| formula | functional | result |
|---|---|---|
| junction between BiInO3 and La0.5Bi0.5ScO3, coherently strained to (001)-oriented BiInO3 | a dielectric-dependent hybrid with spin–orbit coupling | valence-band offset (BiInO3 minus La0.5Bi0.5ScO3) 0.166 eV; computed band gap Eg of BiInO3 3.432 eV; computed band gap Eg of La0.5Bi0.5ScO3 3.854 eV |
| junction between PbHfO3 and SrSnO3, coherently strained to (001)-oriented SrSnO3 | a dielectric-dependent hybrid with spin–orbit coupling | valence-band offset (PbHfO3 minus SrSnO3) 1.436 eV; computed band gap Eg of PbHfO3 3.458 eV; computed band gap Eg of SrSnO3 4.281 eV |